Compound; Case; Method; Remark; Result
TS1 for Si–N bond cleavage in Si(NH2)(OH)2–NH2 (silicon nitride cluster model) by HF2⁻ in water; "3 further explicit waters, etchant at 1 mol/L, associative path; at this point: Si-F forms"; B3LYP-D4/C-PCM; -; "d(Si–N) for the bond to the leaving group 1.701 Å; imag. freq. (abs. value) 128 cm-1; Si-F distance (forming bond) 2.429 Å; angle between the incoming and leaving groups at the reaction center 79 °"
the second transition state in the aqueous cleavage of the Si-N bond of SiF-NH at a corner of the cage Si4(NH)6, whose other corners bear H (a cluster model of silicon nitride) by H3PO4; "3 further explicit waters, etchant at 1 mol/L, associative path; at this point: Si-N breaks"; B3LYP-D4/C-PCM; -; "d(Si–N) for the bond to the leaving group 2.338 Å; imag. freq. (abs. value) 95 cm-1"
transition state of the gas-phase ligand exchange Si(CH3)3(N(CH3)2) + SiH2Cl2 → SiCl(CH3)3 + SiH2ClN(CH3)2; singlet path; ωB97X-D3(BJ); -; "Si-N distance (forming bond) 1.84 Å; Mayer bond order between the bond-forming Si and N atoms 0.81"
transition state of the gas-phase reaction Si(CH3)3(NHSi(CH3)3) + SiH3OH → Si(CH3)3(OSiH3) + Si(CH3)3(NH2); "singlet path; second reactant: a molecular model of a lone silanol, in its smallest model; surface modeled: silica"; ωB97X-D3(BJ); -; "breaking Si–N bond length 1.88 Å; bond order (Mayer) of the Si–N bond undergoing cleavage 0.79; breaking H–O bond length 1.54 Å; bond order (Mayer) of the H–O bond undergoing cleavage 0.17; Si-O distance (forming bond) 2.32 Å; Mayer bond order between the bond-forming Si and O atoms 0.32"
third intermediate in the aqueous cleavage of the Si-N bond of SiF3-N(SiH3)2 (a cluster model of silicon nitride) by water (helped by HF); "3 further explicit waters, etchant at 1 mol/L, associative path; at this point: adduct"; B3LYP-D4/C-PCM; a structure keeps a stray imaginary mode; "d(Si–N) for the bond to the leaving group 2.004 Å; interatomic distance between Si and O in the new bond 1.830 Å; angle subtended at the central atom by the added group and the leaving group 87 °"
the third transition state in the aqueous cleavage of the Si-N bond of SiF3-NHSiH3 (a cluster model of silicon nitride) by HCl; "3 further explicit waters, etchant at 1 mol/L, its parts already together, associative path; at this point: Si-Cl forms and Si-N breaks"; B3LYP-D4/C-PCM; -; "d(Si–N) for the bond to the leaving group 4.079 Å; imag. freq. (abs. value) 76 cm-1; Si-Cl distance (forming bond) 2.799 Å; angle between the incoming and leaving groups at the reaction center 57 °"
second intermediate minimum on the reaction profile for Si–N scission by HF2⁻ in the water-solvated silicon nitride model cluster Si(NH2)F2-NH2; "3 further explicit waters, etchant at 1 mol/L, associative path; at this point: adduct"; B3LYP-D4/C-PCM; -; d(Si–N) for the bond to the leaving group 1.940 Å
first transition state in the aqueous cleavage of the Si-N bond of Si(OH)3-NHSiH3 (a cluster model of silicon nitride) by two HF; "3 further explicit waters, etchant at 1 mol/L, its parts already together, associative path; at this point: Si-F forms and H transfer"; B3LYP-D4/C-PCM; -; "d(Si–N) for the bond to the leaving group 1.875 Å; imag. freq. (abs. value) 174 cm-1; Si-F distance (forming bond) 2.327 Å; angle between the incoming and leaving groups at the reaction center 173 °"
the second transition state in the aqueous cleavage of the Si-N bond of Si(NH2)(OH)2-NHSiH3 (a cluster model of silicon nitride) by acid hydrolysis with H3O⁺; "3 further explicit waters, etchant at 1 mol/L, associative path; at this point: H transfer"; B3LYP-D4/C-PCM; -; "d(Si–N) for the bond to the leaving group 1.724 Å; imag. freq. (abs. value) 469 cm-1"
reactant complex of the gas-phase ligand exchange Si(CH3)3(N(CH3)2) + Al(CH3)3 → Si(CH3)4 + Al(N(CH3)2)(CH3)2; singlet; ωB97X-D3(BJ); -; "distance between the Si and N atoms whose bond is broken in the reaction 1.81 Å; Mayer bond index of the Si-N bond that the reaction cleaves 0.84; distance between the Al and C atoms whose bond is broken in the reaction 1.98 Å; Mayer bond index of the Al-C bond that the reaction cleaves 1.04; Si–C distance (bond formed in the reaction) 3.63 Å; bond order (Mayer) of the Si–C bond formed on going from reactants to products 0.03"
second intermediate minimum on the reaction profile for Si–N scission by OH⁻ in the water-solvated silicon nitride model cluster Si(OH)3-NH2; "4 further explicit waters, etchant at 1 mol/L, associative path; at this point: adduct"; B3LYP-D4/C-PCM; -; d(Si–N) for the bond to the leaving group 2.002 Å
transition state of the gas-phase reaction Mo(N(CH3)2)4 + cyclo[CH2SiH2CH2SiH2] → Mo(CH2SiH2CH2SiH2N(CH3)2)(N(CH3)2)3; "singlet path; second reactant: a molecular model of a carbosilane ring of two Si; surface modeled: a low-k organosilicate"; ωB97X-D3(BJ); another of the model's groups binds in the highest saddle, which may lie too low; "Si-N distance (forming bond) 1.91 Å; Mayer bond order between the bond-forming Si and N atoms 0.69"
gas-phase reaction MoCl5 + cyclo[NHSiH2NHSiH2] → Mo(NHSiH2NHSiH2Cl)Cl4; "second reactant: a molecular model of a silazane ring of two Si; surface modeled: silicon nitride"; ωB97X-D3(BJ); a structure keeps a stray imaginary mode; "length of the silicon–nitrogen bond that reacts in the second reactant 1.73 Å; Mayer bond order of the reacting Si-N bond in the second reactant 1.05; Hirshfeld charge of the reacting Si atom in the second reactant 0.42 e"
gas-phase reaction Si(CH3)3(N(CH3)2) + Si(CH3)(OSiH3)3 → Si(CH3)4 + Si(OSiH3)3(N(CH3)2); "second reactant: a molecular model of a methyl; surface modeled: a low-k organosilicate"; ωB97X-D3(BJ); -; "bond length r(Si–N) (reactant 1, reacting bond) 1.74 Å; Mayer's bond order for the reacting silicon-nitrogen bond in the first-listed reactant 1.07; net charge on the Si atom in reactant 1 by Hirshfeld partitioning 0.41 e; length of the silicon–carbon bond that reacts in the second reactant 1.84 Å; Mayer bond order of the reacting Si-C bond in the second reactant 1.22; Hirshfeld charge of the reacting Si atom in the second reactant 0.57 e"
Si(NH2)2F-NHSiH3 (silicon nitride cluster model) + HF in water at the first intermediate of Si-N cleavage; "1 further explicit water, etchant at 1 mol/L, associative path; at this point: adduct"; B3LYP-D4/C-PCM; -; d(Si–N) for the bond to the leaving group 1.724 Å
third saddle point on the path by which water, aided by H2SO4, cleaves the Si–N bond of the silicon nitride model compound SiF3-NHSiH3 in aqueous solution; "3 further explicit waters, etchant at 1 mol/L, its parts already together, associative path; at this point: Si-O forms"; B3LYP-D4/C-PCM; -; "d(Si–N) for the bond to the leaving group 1.912 Å; imag. freq. (abs. value) 56 cm-1; Si-O distance (forming bond) 3.060 Å; angle between the incoming and leaving groups at the reaction center 87 °"
reactant complex of the gas-phase reaction Si(CH3)2(N(CH3)2)2 + HOSiH2OSiH2OH → Si(CH3)2(N(CH3)2)(OSiH2OSiH2OH) + HN(CH3)2; "singlet; second reactant: a molecular model of a pair of neighbouring silanols; surface modeled: silica"; ωB97X-D3(BJ); -; "distance between the Si and N atoms whose bond is broken in the reaction 1.75 Å; Mayer bond index of the Si-N bond that the reaction cleaves 0.97; distance between the H and O atoms whose bond is broken in the reaction 0.99 Å; Mayer bond index of the H-O bond that the reaction cleaves 0.86; Si–O distance (bond formed in the reaction) 3.84 Å; bond order (Mayer) of the Si–O bond formed on going from reactants to products 0.00"
first transition state in the aqueous cleavage of the Si-N bond of Si(NHSiH3)(OSiH3)(OH)-NHSiH3 (a cluster model of silicon oxynitride) by HF; "3 further explicit waters, etchant at 1 mol/L, associative path; at this point: Si-F forms"; B3LYP-D4/C-PCM; -; "d(Si–N) for the bond to the leaving group 1.690 Å; imag. freq. (abs. value) 106 cm-1; Si-F distance (forming bond) 2.481 Å; angle between the incoming and leaving groups at the reaction center 79 °"
reactant complex of the gas-phase reaction Si(CH3)3(N(CH3)2) + cyclo[OSiH2OSiH2OSiH2OSiH2] → Si(CH3)3(OSiH2OSiH2OSiH2OSiH2N(CH3)2); "singlet; second reactant: a molecular model of a siloxane ring of four Si; surface modeled: silica"; ωB97X-D3(BJ); -; "distance between the Si and N atoms whose bond is broken in the reaction 1.80 Å; Mayer bond index of the Si-N bond that the reaction cleaves 0.85; distance between the Si and O atoms whose bond is broken in the reaction 1.66 Å; Mayer bond index of the Si-O bond that the reaction cleaves 0.99; Si–O distance (bond formed in the reaction) 3.10 Å; bond order (Mayer) of the Si–O bond formed on going from reactants to products 0.00"
TS2 of aqueous Si-N scission by OH⁻ (silicon nitride modeled as the cluster Si(OH)3-NH2); "1 further explicit water, etchant at 1 mol/L, associative path; at this point: H transfer"; B3LYP-D4/C-PCM; -; "d(Si–N) for the bond to the leaving group 1.899 Å; imag. freq. (abs. value) 1021 cm-1"
second transition state in the aqueous cleavage of the Si-N bond of SiF3-NHSiH3 (a cluster model of silicon nitride) by HF2⁻ with NH4⁺; "3 further explicit waters, etchant at 1 mol/L, its parts already together, associative path; at this point: 2 H transfers"; B3LYP-D4/C-PCM; -; "d(Si–N) for the bond to the leaving group 1.781 Å; imag. freq. (abs. value) 997 cm-1"
reactant complex of the gas-phase reaction Si(CH3)3(N(CH3)2) + Si(O)(OSiH3)2 → Si(CH3)3(OSi(OSiH3)2(N(CH3)2)); "singlet; second reactant: a molecular model of a silanone, which is an Si=O; surface modeled: silica"; ωB97X-D3(BJ); -; "distance between the Si and N atoms whose bond is broken in the reaction 1.86 Å; Mayer bond index of the Si-N bond that the reaction cleaves 0.76; Si–O distance (bond formed in the reaction) 3.12 Å; bond order (Mayer) of the Si–O bond formed on going from reactants to products 0.06; Si–N distance (bond formed in the reaction) 1.89 Å; bond order (Mayer) of the Si–N bond formed on going from reactants to products 0.71"
the seventh transition state in the aqueous cleavage of the Si-N bond of Si(NH2)3-NHSiH3 (a cluster model of silicon nitride) by H2SO4; "3 further explicit waters, etchant at 1 mol/L, its parts already together, associative path; at this point: Si-N breaks"; B3LYP-D4/C-PCM; -; "d(Si–N) for the bond to the leaving group 2.632 Å; imag. freq. (abs. value) 106 cm-1"
the fourth transition state in the aqueous cleavage of the Si-N bond of SiF3-NH2 (a cluster model of silicon nitride) by acid hydrolysis with H3O⁺; "3 further explicit waters, etchant at 1 mol/L, associative path; at this point: Si-N breaks and 3 H transfers"; B3LYP-D4/C-PCM; -; "d(Si–N) for the bond to the leaving group 2.877 Å; imag. freq. (abs. value) 188 cm-1"
fourth intermediate in the aqueous cleavage of the Si-N bond of Si(NH2)2F-NH2 (a cluster model of silicon nitride) by F⁻; "3 further explicit waters, etchant at 1 mol/L, associative path; at this point: adduct"; B3LYP-D4/C-PCM; -; "d(Si–N) for the bond to the leaving group 2.029 Å; interatomic distance between Si and O in the new bond 1.764 Å; angle subtended at the central atom by the added group and the leaving group 173 °"
the sixth transition state in the aqueous cleavage of the Si-N bond of Si(NH2)3-NHSiH3 (a cluster model of silicon nitride) by H2SO4; "3 further explicit waters, etchant at 1 mol/L, its parts already together, associative path; at this point: H transfer"; B3LYP-D4/C-PCM; -; "d(Si–N) for the bond to the leaving group 1.961 Å; imag. freq. (abs. value) 976 cm-1"
reactant complex of the gas-phase ligand exchange Cu(Me-amd) + SiH3N(CH3)2 → Cu(N(CH3)2) + SiH3N(C(CH3)(NCH3))(CH3); "singlet; Me-amd: N,N'-dimethylacetamidinate"; ωB97X-D3(BJ); -; "Si–N distance (bond formed in the reaction) 3.20 Å; bond order (Mayer) of the Si–N bond formed on going from reactants to products 0.05"
first intermediate in the aqueous cleavage of the Si-N bond of SiF3-N(SiH3)2 (a cluster model of silicon nitride) by water (helped by H2PO4⁻); "3 further explicit waters, etchant at 1 mol/L, associative path; at this point: adduct"; B3LYP-D4/C-PCM; -; "d(Si–N) for the bond to the leaving group 1.733 Å; interatomic distance between Si and O in the new bond 1.681 Å; angle subtended at the central atom by the added group and the leaving group 124 °"
Si(NH2)2F-NHSiH3 (silicon nitride cluster model) + H3PO4 in water at the first intermediate of Si-N cleavage; "4 further explicit waters, etchant at 1 mol/L, associative path; at this point: adduct"; B3LYP-D4/C-PCM; -; "d(Si–N) for the bond to the leaving group 1.722 Å; interatomic distance between Si and O in the new bond 1.700 Å; angle subtended at the central atom by the added group and the leaving group 118 °"
second intermediate (IM2) in Si-N bond cleavage by H3PO4(aq) in silicon nitride modeled as the cluster Si(NHSiH3)(NH2)2-NHSiH3; "3 further explicit waters, etchant at 1 mol/L, associative path; at this point: adduct"; B3LYP-D4/C-PCM; -; "d(Si–N) for the bond to the leaving group 1.997 Å; interatomic distance between Si and O in the new bond 1.664 Å; angle subtended at the central atom by the added group and the leaving group 86 °"
fifth transition state in the aqueous cleavage of the Si-N bond of Si(NH2)3-NHSiH3 (a cluster model of silicon nitride) by HF with HCl; "3 further explicit waters, etchant at 1 mol/L, its parts already together, associative path; at this point: H transfer"; B3LYP-D4/C-PCM; -; "d(Si–N) for the bond to the leaving group 1.978 Å; imag. freq. (abs. value) 1019 cm-1"
the gas-phase reaction Si(CH3)3(NHSi(CH3)3) + SiF(OH)(OSiH3)2 → Si(CH3)3(OSiF(OSiH3)2) + Si(CH3)3(NH2); "second reactant: a molecular model of a silanol beside a fluoride; surface modeled: silica"; ωB97X-D3(BJ); -; "bond length r(Si–N) (reactant 1, reacting bond) 1.73 Å; Mayer's bond order for the reacting silicon-nitrogen bond in the first-listed reactant 1.08; q_Hirshfeld(Si) at the reaction site in the first reactant 0.42 e; length of the hydrogen–oxygen bond that reacts in the second reactant 0.96 Å; Mayer bond order of the reacting H-O bond in the second reactant 0.93"